Q: What does HSE give for a Pt substitutional on Si in 4H-carborundum (Wyckoff 2b site, 4-fold coordinated by C, mean neighbour distance 1.89 Å)?
A: The distance from the Pt atom to its nearest neighbour, C (charge -1) is 2.07 Å, the displacement of the Pt atom from the lattice site (charge -1) is 0.02 Å, the distance from the Pt atom to its nearest neighbour, C (charge -2) is 2.08 Å and the displacement of the Pt atom from the lattice site (charge -2) is 0.03 Å.